DFT results

monoclinic InGaZnO$_{4}$ [P2/m], point defect N$_\text{O}$, no cation disorder, O site with first shell of 2 Ga + 2 Zn at mean distance 1.99 Å, net spin moment 2 μB in charge state +3 and 1 μB in charge state +2 by DD-r2SCAN (remark: one charge is never the lowest (negative U); the spin is unsure; an unsure charge correction) -> mass-weighted displacement ΔQ between the charge states (+3/+2) 5.24 amu^½ Å, largest displacement of an atom between the charge states (+3/+2) 0.40 Å
m-ZrO$_{2}$, point defect V$_\text{O}$, O sublattice position coordinated by 3 Zr atoms, mean separation 2.09 Å, total spin magnetization 0 μB (charge state +2), 1 μB (charge state +1) by HISS (remark: the host also self-traps holes; such values missed their lab check) -> vertical emission energy if radiative (hole capture at charge +1) 3.05 eV, vertical photoionization energy (hole release from charge +2) 5.49 eV